Simulation summary

RuTiO3 (#9)
functional: r2SCAN
smallest separation between any ruthenium atom and another atom: 2.049 Å

MgRuO3 (C2/c)
functional: PBE
smallest separation between any ruthenium atom and another atom: 1.918 Å